Computed values

According to r2SCAN, IrAgCu2 (space group P2/m) has an average distance from the Ir site to its 12 nearest neighbors of 2.690 Å. At the r2SCAN level, Ir2Ag5 (space group C2/m) shows an average distance from the Ir site to its 12 nearest neighbors of 2.846 Å. At the r2SCAN level, IrCu2 (space group C2/m) shows an average distance from the Ir site to its 12 nearest neighbors of 2.612 Å.